rev-vdW-DF2 gives the reaction Ir(C2H4)2Cp(g) + 5/2 CH3OH(g) → Ir(s) + 9/2 C2H4(g) + 5/2 HCHO(g) (remark: this method missed its lab check, putting depositions too far uphill) an electronic reaction energy of 2.71 eV, a reaction free energy with each gas at 1 bar (200 °C) of -0.39 eV, a reaction free energy with each gas at 1 bar (300 °C) of -0.95 eV and a reaction free energy with each gas at 1 bar (400 °C) of -1.50 eV. RPBE//rev-vdW-DF2 gives the reaction HfF4(g) + 1/2 Si2Cl6(g) + 7/2 H2(g) → HfSi(s) + 3 HCl(g) + 4 HF(g) (remark: this method missed its lab check, putting depositions too far uphill) an electronic reaction energy of 6.89 eV, a reaction free energy with each gas at 1 bar (200 °C) of 5.77 eV, a reaction free energy with each gas at 1 bar (300 °C) of 5.48 eV and a reaction free energy with each gas at 1 bar (400 °C) of 5.20 eV. RPBE//rev-vdW-DF2 gives the reaction Mo((CH3)3CN)2(N(CH3)2)2(g) + 2 SiCl4(g) + 2 H2(g) → MoSi2(s) + 2 CH3C(CH2)CH3(g) + 2 CH3NCH2(g) + N2(g) + 8 HCl(g) (remark: this method missed its lab check, putting depositions too far uphill) an electronic reaction energy of 6.71 eV, a reaction free energy with each gas at 1 bar (200 °C) of 0.18 eV, a reaction free energy with each gas at 1 bar (300 °C) of -1.03 eV and a reaction free energy with each gas at 1 bar (400 °C) of -2.23 eV. optB88-vdW//rev-vdW-DF2 predicts that conversion of one W(CO)$_{6}$(g) with 18 HCHO(g) to W(s), releasing 6 C$_{2}$H$_{6}$(g) and 12 CO$_{2}$(g) (remark: this method missed its lab check, putting depositions too far uphill) has an electronic reaction energy of -24.82 eV, a reaction free energy with each gas at 1 bar (200 °C) of -21.09 eV, a reaction free energy with each gas at 1 bar (300 °C) of -20.58 eV and a reaction free energy with each gas at 1 bar (400 °C) of -20.06 eV. rev-vdW-DF2 gives the reaction 2 Co(iPr-amd)2(g) + SiH2I2(g) → Co2Si(s) + 2 HiPr-amd(g) + 2 CH3CH(CH3)NCCH2(g) + 2 CH3CN(g) + C2H4(g) + 2 H2(g) + 2 HI(g) (HiPr-amd: N,N'-diisopropylacetamidine, iPr-amd: N,N'-diisopropylacetamidinate) (remark: this method missed its lab check, putting depositions too far uphill) an electronic reaction energy of 4.14 eV, a reaction free energy with each gas at 1 bar (200 °C) of -2.98 eV, a reaction free energy with each gas at 1 bar (300 °C) of -4.26 eV and a reaction free energy with each gas at 1 bar (400 °C) of -5.54 eV. rev-vdW-DF2 gives the reaction Zr(N(CH3)2)4(g) + 3/2 [Al(N(CH3)2)3]2(g) → ZrAl3(s) + 13 CH3NCH2(g) + 13/2 H2(g) (remark: this method missed its lab check, putting depositions too far uphill) an electronic reaction energy of 20.45 eV, a reaction free energy with each gas at 1 bar (200 °C) of 5.85 eV, a reaction free energy with each gas at 1 bar (300 °C) of 3.30 eV and a reaction free energy with each gas at 1 bar (400 °C) of 0.74 eV. optB88-vdW//rev-vdW-DF2 predicts that the reaction ScCp3(g) + SiH4(g) → ScSi(s) + 3 CpH(g) + 1/2 H2(g) (remark: this method missed its lab check, putting depositions too far uphill) has an electronic reaction energy of 1.59 eV, a reaction free energy with each gas at 1 bar (200 °C) of 0.52 eV, a reaction free energy with each gas at 1 bar (300 °C) of 0.28 eV and a reaction free energy with each gas at 1 bar (400 °C) of 0.05 eV. RPBE//rev-vdW-DF2 gives the reaction MoO2F2(g) + 1/3 CH3CH(CH3)OH(g) → Mo(s) + CO2(g) + 1/3 H2O(g) + 2 HF(g) (remark: this method missed its lab check, putting depositions too far uphill) an electronic reaction energy of 1.87 eV, a reaction free energy with each gas at 1 bar (200 °C) of 0.62 eV, a reaction free energy with each gas at 1 bar (300 °C) of 0.37 eV and a reaction free energy with each gas at 1 bar (400 °C) of 0.12 eV. r2SCAN+rVV10//rev-vdW-DF2 gives the reaction Ru(EtCp)2(g) + 31/3 O3(g) → Ru(s) + 14 CO2(g) + 6 H2(g) + 3 H2O(g) (remark: this method missed its lab check, putting depositions too far uphill) an electronic reaction energy of -78.96 eV, a reaction free energy with each gas at 1 bar (200 °C) of -86.86 eV, a reaction free energy with each gas at 1 bar (300 °C) of -88.38 eV and a reaction free energy with each gas at 1 bar (400 °C) of -89.89 eV. rev-vdW-DF2 gives the reaction Ni(CH2CHCH2)Cp(g) + 88/5 O3(g) → Ni(s) + 8 CO2(g) + 17/5 H2(g) + 88/5 O2(g) + 8/5 H2O(g) (remark: this method missed its lab check, putting depositions too far uphill) an electronic reaction energy of -59.73 eV, a reaction free energy with each gas at 1 bar (200 °C) of -67.76 eV, a reaction free energy with each gas at 1 bar (300 °C) of -69.40 eV and a reaction free energy with each gas at 1 bar (400 °C) of -71.00 eV. rev-vdW-DF2 gives the reaction Cu(dmap)2(g) + 3 AlH(CH3)2(g) → CuAl(s) + 2 Al(CH3)3(g) + 2 Hdmap(g) + 1/2 H2(g) (Hdmap: 1-dimethylamino-2-propanol, dmap: 1-dimethylamino-2-propoxide) (remark: this method missed its lab check, putting depositions too far uphill) an electronic reaction energy of -3.30 eV, a reaction free energy with each gas at 1 bar (200 °C) of -3.35 eV, a reaction free energy with each gas at 1 bar (300 °C) of -3.42 eV and a reaction free energy with each gas at 1 bar (400 °C) of -3.47 eV. rev-vdW-DF2 gives the reaction Co(iPr-amd)2(g) + Si2H6(g) → CoSi2(s) + 2 CH3CH(CH3)NCCH2(g) + 2 CH3CN(g) + C2H4(g) + 6 H2(g) (iPr-amd: N,N'-diisopropylacetamidinate) (remark: this method missed its lab check, putting depositions too far uphill) an electronic reaction energy of 4.31 eV, a reaction free energy with each gas at 1 bar (200 °C) of -3.03 eV, a reaction free energy with each gas at 1 bar (300 °C) of -4.32 eV and a reaction free energy with each gas at 1 bar (400 °C) of -5.61 eV.